DFT results

Hg$_4$CdS$_5$ (mercury cadmium sulfide) (space group P3m1)
functional: HSE06 with spin-orbit coupling
minimum direct gap minus fundamental gap from HSE06 with spin-orbit coupling: 0.00 eV
E$_g$(HSE06) − E$_g$(HSE06+SOC): 0.03 eV

AlSiTe3 (space group P-31m)
functional: HSE06 with spin-orbit coupling
minimum direct gap minus fundamental gap from HSE06 with spin-orbit coupling: 0.17 eV
E$_g$(HSE06) − E$_g$(HSE06+SOC): 0.23 eV

intermetallic CsMgBi (space group P4/nmm)
functional: HSE06 with spin-orbit coupling
minimum direct gap minus fundamental gap from HSE06 with spin-orbit coupling: 0.10 eV
E$_g$(HSE06) − E$_g$(HSE06+SOC): 0.62 eV

CuGa2AsS2 (space group I-4m2)
functional: HSE06 with spin-orbit coupling
minimum direct gap minus fundamental gap from HSE06 with spin-orbit coupling: 0.00 eV
E$_g$(HSE06) − E$_g$(HSE06+SOC): 0.03 eV

intermetallic K$_2$AgBi (space group Cmcm)
functional: HSE06 with spin-orbit coupling
minimum direct gap minus fundamental gap from HSE06 with spin-orbit coupling: 0.16 eV
E$_g$(HSE06) − E$_g$(HSE06+SOC): 0.25 eV

NaHgCl$_3$ (sodium mercury chloride) (space group Pnma)
functional: HSE06 with spin-orbit coupling
minimum direct gap minus fundamental gap from HSE06 with spin-orbit coupling: 0.22 eV
E$_g$(HSE06) − E$_g$(HSE06+SOC): 0.02 eV

Zn$_2$SbI (space group I$\bar{4}$2d)
functional: HSE06 with spin-orbit coupling
minimum direct gap minus fundamental gap from HSE06 with spin-orbit coupling: 0.00 eV
E$_g$(HSE06) − E$_g$(HSE06+SOC): 0.22 eV

CuGeSbI$_3$ (space group P$\bar{3}$m1)
functional: HSE06 with spin-orbit coupling
minimum direct gap minus fundamental gap from HSE06 with spin-orbit coupling: 0.00 eV
E$_g$(HSE06) − E$_g$(HSE06+SOC): 0.21 eV

BiGeTe$_3$ (space group R$\bar{3}$)
functional: HSE06 with spin-orbit coupling
minimum direct gap minus fundamental gap from HSE06 with spin-orbit coupling: 0.00 eV
E$_g$(HSE06) − E$_g$(HSE06+SOC): 0.68 eV

CuTaO$_3$ (copper tantalum oxide) (space group R$\bar{3}$c)
functional: HSE06 with spin-orbit coupling
minimum direct gap minus fundamental gap from HSE06 with spin-orbit coupling: 0.02 eV
E$_g$(HSE06) − E$_g$(HSE06+SOC): 0.04 eV

In$_2$Cu$_2$Se$_3$S (space group C2)
functional: HSE06 with spin-orbit coupling
minimum direct gap minus fundamental gap from HSE06 with spin-orbit coupling: 0.00 eV
E$_g$(HSE06) − E$_g$(HSE06+SOC): 0.06 eV

AlBeHgCuTe$_4$ (space group Pc)
functional: HSE06 with spin-orbit coupling
minimum direct gap minus fundamental gap from HSE06 with spin-orbit coupling: 0.07 eV
E$_g$(HSE06) − E$_g$(HSE06+SOC): 0.26 eV